Task: estimate the rigid-ion Morse (force field) result for alpha-cristobalite SiO2 (P41212).
Answer: ΔE relative to P6222 46.20 meV atom⁻¹

Task: estimate the DFT-HSE06 result for ZrGe2 (I4/mmm) (remark: doubtful: it includes the strain energy of another functional's geometry).
Answer: ΔE relative to P6222 224.7 meV atom⁻¹

Task: estimate the DFT (LDA) result for Ge₂W (I4/mmm) (remark: doubtful: it includes the strain energy of another functional's geometry).
Answer: ΔE relative to P6222 -86.32 meV atom⁻¹

Q: What does DFT-r2SCAN give for Mg₂Ni (I4/mcm)?
A: The ΔE relative to P6222 is 4.60 meV atom⁻¹.